PBEsol ΔSCF on HSE06 geometries gives an O atom (bonded to 1 Si at 1.64 Å and 1 Sb at 2.02 Å with an angle of 144°; bonded to the added Sb; 0.3 Å into the amorphous HfO2 from the interface) at a Si dangling bond (backed by two Si and one O) with Sb in place of the Si (charge 0; 0.1 Å into the Si from the interface) in a stack of (001)Si/HfO2 structure (remark: atoms' shifts narrowly missed their lab check; one small model of the interface) a core-level O 1s binding-energy shift (relative to the same atom without the defect) of -0.75 eV, an initial-state part of the O 1s shift (relative to the same atom without the defect) of -0.32 eV and a final-state (screening) part of the O 1s shift (relative to the same atom without the defect) of -0.43 eV.